* Ti5Si2As [I4/mcm]: DFT (r2SCAN) (remark: metallic, and in good metals electrons carry most of the heat) bulk over shear modulus 1.54, longitudinal sound speed 7.41 km/s, transverse sound speed 4.37 km/s, mean sound speed 4.84 km/s, Debye temperature 580 K, minimum lattice thermal conductivity 1.5 W/(m K)
* monoclinic Ba2CaAl2Sb4 [C2/m]: r2SCAN+rVV10 shear modulus 22.5 GPa, Young's modulus 56.3 GPa, Poisson ratio 0.25, density 4.92 g/cm³, hydrostatic bulk modulus 37.2 GPa, universal anisotropy index 0.13
* tetragonal La2TiPd3Sb4 [P-4m2], 121Sb nuclear gamma resonance (NGR) spectrum: DFT (r2SCAN) mean isomer shift against InSb 0.72 mm/s
* orthorhombic VP3 [Imm2]: DFT (r2SCAN) shear modulus 111 GPa, Young's modulus 259 GPa, Poisson ratio 0.17, density 4.21 g/cm³, hydrostatic bulk modulus 127 GPa, universal anisotropy index 0.53